Computed values

DFT-HSE06 predicts that C substituting for O (C_O) in cubic In2O3 (charge +3, spin 1/2, about C1 symmetry, nucleus: In with 3 O at 2.01 to 2.32 Å and 1 C at 2.12 Å, with the most spin) (remark: this charge is never the stable one; the isotropic part lacks core polarization) has an A_iso(¹¹⁵In) of 1260 MHz and an anisotropic ¹¹⁵In hyperfine interaction constant b (A∥ = a + 2b) of 82.7 MHz.